First-principles data

GGA-PBE gives SnHfSi2O8 in P2, monoclinic ((010) in-plane biaxial strain of +2%) an electron effective mass of 0.45 m_e.
GGA-PBE predicts that Bi2Al4O9 in Pbam (-1% uniaxial strain along [010]) has an electron effective mass of 0.59 m_e.
GGA-PBEsol predicts that CaZn2P2 in P-3m1 (+2% biaxial strain in the (0001) plane) has an electron effective mass of 0.31 m_e.
GGA-PBEsol gives ordered Mg0.5Zn0.5O in Pm, monoclinic ([001]–[010] shear strain: +2.25%) an electron effective mass of 0.24 m_e.